free-standing ZrO₂ slab (parent phase: polar orthorhombic Pca21, orientation: (010), cation layers: 6), polar axis c, 2×1 cell, bare, doped with 2 Al for Zr and 1 O vacancy per 54 Å² cell, dopants in the second cation layer by PBEsol on r²SCAN+rVV10 geometries (remark: not checked against measurements) -> dissolution energy of α-Al₂O₃ in the host, with monoclinic ZrO₂ expelled 0.583 eV per Al, doping-induced shift of the dopant-side vacuum level relative to the far-side vacuum level -0.42 eV
InGaZnO₄ in the amorphous state, reaction Zn-O + NH3 → Zn-NH2 + H-O of one molecule with one Zn-O bond, lowest found in a search over such bonds by r²SCAN+rVV10 (remark: this method missed its lab check on reaction energies; a learned potential made the glass; the search is unsure in glasses with a metal; the attacked bond doesn't fully break) -> reaction energy relative to the gas-phase molecule and the pristine glass (negative = exothermic) -0.43 eV
Sr,Ta-codoped polar orthorhombic ZrO₂ (Pca2₁) with 6.25% Sr and 12.5% Ta on the cation sites, stress-free, one quasi-random Zr26Ta4Sr2O64 cell, uniform polarization reversal through the tetragonal structure by DFT-PBEsol (remark: not checked against measurements; probably an upper bound; the tetragonal structure is distorted) -> energy barrier to polarisation reversal, ΔEb 29.1 meV per formula unit
3C-SiC [F-43m], Ni on Si's site, 3C polytype, charge +1, spin 1/2, about C3v symmetry, nucleus: C with 4 Si at 1.89 Å, 4.78 Å from the atom with the most spin, mean of 3 alike by DFT-HSE06 -> carbon-13 contact hyperfine coupling 4.59 MHz, ¹³C anisotropic hyperfine parameter b (A∥ = a + 2b) 0.66 MHz, atomic spin population (Voronoi partitioning) 0.004 electrons, atomic s spin population ρs (PAW sphere) 0.001 electrons, integrated p spin density inside the atomic PAW sphere 0.002 electrons
aluminum nitride (AlN) [P6₃mc, no. 186], Ni_i at the threading screw dislocation (b = c), Burgers vector [0001], line along [0001], lowest core structure found, one defect per 10.0 Å of line by HSE06 on r²SCAN geometries (remark: not checked against measurements) -> (0/-2) transition level above the bulk valence band maximum for the defect in bulk material 5.52 eV
SiH3SiHSiH3 adsorbed on Ru/Si-terminated CsCl-type RuSi(110) precovered with 2.1 tmm per nm², 0.97 nm² cell, tmm: trimethylenemethane by optB88-vdW//rev-vdW-DF2 (remark: the same calculation in rev-vdW-DF2 missed its lab check on clean surfaces; the surface itself rearranges; a bond is so stretched that an adsorbate may be little more than its pieces; the layer rearranges into a higher form than its reference, and a lower one may exist) -> reaction energy of formation from gaseous SiH₄ and gaseous H₂ -2.35 eV
iridium (Ir) [Fm3̄m, no. 225], foreign Si atom on the (111) crystal face, unreconstructed, with the B step (close-packed, with a triangular microfacet), on the vicinal (332) surface with terraces 12.5 Å wide, one Si per 8.1 Å of step, with Si in place of a top-layer Ir atom at the step's foot by DFT-PBEsol (remark: the guest largely left this site as it relaxed) -> height relative to the unrelaxed step edge -0.99 Å, lateral offset from the unrelaxed step edge toward the lower terrace 1.64 Å, shortest Si-Ir interatomic distance 2.37 Å
ruthenium (Ru) [P6₃/mmc, no. 194], foreign W atom on the (0001) crystal face, unreconstructed, with the A step (close-packed, with a square microfacet), on the vicinal (01-19) surface with terraces 10.5 Å wide on average, between A and B steps in turn, one W per 8.1 Å of step, with W as an adatom on the terrace, in an fcc hollow by DFT-PBEsol (remark: not checked against measurements; on a coarse k-mesh) -> energy relative to the most stable adatom site on the terrace 0.46 eV